DFT results

B<sub>3</sub>P<sub>2</sub>As (I-4m2) by r2SCAN+D3(BJ) → reciprocal of the direction-averaged inverse hole effective mass 0.250 m0